Crystal & Space group & Case & Theory & Remark & Isotropic part of the ¹⁷O hyperfine tensor [MHz] & ¹⁷O dipolar hyperfine coupling T (A∥ = a$_{iso}$ + 2T) [MHz] & e²qQ/h for ¹⁷O [MHz] & Voronoi atomic spin population ρ [electrons] \\
\hline
monoclinic HfO$_{2}$ & - & Mg$_{\mathrm{Hf}}$–H$_{\mathrm{i}}$, charge 0, spin 1/2, about C1 symmetry, nucleus: O with 3 Hf at 2.08 to 2.15 Å and 1 O at 2.34 Å, 2.34 Å from the atom with the most spin & DD-PBE0 on HSE06 geometries & this charge is never the stable one & -38.6 & -39.9 & -3.48 & 0.240 \\
corundum (Al$_{2}$O$_{3}$) & - & C$_{\mathrm{Al}}$–H$_{\mathrm{i}}$, charge +1, spin 1/2, about C1 symmetry, nucleus: O with 1 C at 1.39 Å and 3 Al at 1.95 to 2.22 Å, 1.39 Å from the atom with the most spin & PBEsol on HSE06 geometries & this charge is never the stable one & -10.5 & -13.9 & -8.43 & 0.076 \\
low quartz (SiO$_{2}$) & - & Zr$_{\mathrm{Si}}$–V$_{\mathrm{O}}$, charge +1, spin 1/2, about C1 symmetry, nucleus: O with 2 Si at 1.59 to 1.64 Å, 1.59 Å from the atom with the most spin & PBEsol on HSE06 geometries & this charge is never the stable one & -50.7 & -9.51 & -4.84 & 0.066 \\
InGaZnO4 & P2/m & Mg on Zn's site next to a vacancy of Zn, Ga and Zn ordered in rows, charge -1, spin 1/2, about C1 symmetry, nucleus: O with 1 Ga at 1.89 Å and 1 Zn at 1.99 Å, with the most spin & PBEsol on HSE06 geometries & this charge is never the stable one & -21.3 & -83.9 & -7.47 & 0.571 \\